First-principles data

1. monoclinic Cu₈Ga₇AlO₁₆ (#12): r²SCANh calculated band gap with spin-orbit coupling 2.30 eV, density 6.21 g/cm³, energy above competing phases 3 meV/atom
2. Ba12Sr4HfTi15O48 (R3m): r²SCANh calculated band gap with spin-orbit coupling 3.61 eV, density 5.97 g/cm³, energy above competing phases 8 meV/atom
3. triclinic Ag₈Ga₈Te₇SeS₈ (#1): HSEsol calculated band gap with spin-orbit coupling 1.49 eV, density 5.58 g/cm³, energy above competing phases 28 meV/atom
4. tetragonal Ag₇AuTa₄Nb₄O₂₄ (#107): DFT-HSE06 calculated band gap with spin-orbit coupling 2.60 eV, density 8.10 g/cm³, energy above competing phases 84 meV/atom
5. triclinic Cd₈Ga₈BiP₇S₈ (#1): r²SCANh calculated band gap with spin-orbit coupling 1.71 eV, density 4.82 g/cm³, energy above competing phases 45 meV/atom
6. rhombohedral ThZr₇O₈Se₈ (#146): r²SCANh calculated band gap with spin-orbit coupling 2.63 eV, density 6.60 g/cm³, energy above competing phases 55 meV/atom
7. tetragonal Y₄BiIn₃(AsO₄)₈ (#121): B3LYP calculated band gap with spin-orbit coupling 4.31 eV, density 5.29 g/cm³, energy above competing phases 36 meV/atom
8. monoclinic PbMg₁₅W₈O₄₀ (#8): r²SCANh calculated band gap with spin-orbit coupling 2.62 eV, density 5.70 g/cm³, energy above competing phases 95 meV/atom
9. cubic ordered GaSb₀.₈₇₅P₀.₁₂₅ (#216): DFT-HSE06 calculated band gap with spin-orbit coupling 0.00 eV, density 5.39 g/cm³, energy above competing phases 35 meV/atom
10. monoclinic Mg₁₅BeTe₈S₈ (#5): HSEsol calculated band gap with spin-orbit coupling 3.21 eV, density 3.24 g/cm³, energy above competing phases 73 meV/atom
11. trigonal (SeF₆)₁₁(TeF₆) (#147): DFT-HSE06 calculated band gap with spin-orbit coupling 6.49 eV
12. Cs8LaSm7Ge8Se32 (P1): HSEsol (remark: 4f levels left out) calculated band gap with spin-orbit coupling 2.47 eV